DFT results

At the rev-vdW-DF2 level, Al(CH3)Cl2/Rh(100) (remark: some starts fell apart, so it may be short-lived) shows a d_min(Al–Rh), adsorbate Al to surface Rh of 2.44 Å, a d_min(Cl–Rh), adsorbate Cl to surface Rh of 2.43 Å, an intramolecular Al–C bond length of the adsorbed species of 1.96 Å, an intramolecular C–H bond length of the adsorbed species of 1.10 Å and a longest Al–Cl bond in the adsorbed species of 2.36 Å.